At the RPBE-D3//r2SCAN+rVV10 level, tricarbonyl(1,3-cyclohexadiene)ruthenium adsorbed on Si(100)-(2×1), with one OH and one H on each dimer, and every OH on the same side of the row (molecular adsorption, coverage 0.85 nm⁻²) (remark: not checked against measurements) shows an adsorption energy E_ads (negative = exothermic) of -0.59 eV.
According to RPBE-D3//r2SCAN+rVV10, bis(N,N'-diisopropylacetamidinato)manganese adsorbed on α-cristobalite SiO2(101) with 4.9 single silanols per nm² (molecular adsorption, coverage 0.61 nm⁻²) (remark: the same calculation in r2SCAN+rVV10 missed its lab check; at best metastable, as a reacted form is lower in r2SCAN+rVV10) has an adsorption energy E_ads (negative = exothermic) of -1.11 eV.